Computed values

distorted cubic TaN(100) without adsorbates, intact adsorbed SiMe2(NMe2)2, coverage 0.65 per nm²; r2SCAN on r2SCAN+rVV10 geometries (remark: the thin slab distorts; the surface is metastable, as it has a lower form; partly dissociated, with a bond stretched by over 18%); Φ_(surface+adsorbate) 2.71 eV